Calculated properties

Formula; Space group; Case; Method; Remark; Axial component (A_∥ − A_iso)/2 of the ¹⁹⁵Pt hyperfine tensor [MHz]
diamond cubic Si; Fd-3m; Bi on Si's site next to Pt on Si's site, charge 0, spin 1/2, about Cs symmetry, nucleus: Pt with 3 Si at 2.31 to 2.33 Å and 1 Bi at 2.65 Å, part of the defect and with the most spin; hybrid DFT (HSE06); "transition-metal guests' couplings missed their lab check; the ground state is unsure; the orbital term is left out, and may be large"; 140
wurtzite aluminum nitride; -; point defect Pt(Al), charge +2, spin 1/2, about Cs symmetry, nucleus: Pt with 4 N at 1.97 to 2.03 Å, part of the defect and with the most spin; hybrid DFT (HSE06); "transition-metal guests' couplings missed their lab check; the orbital term is left out, and may be large"; 288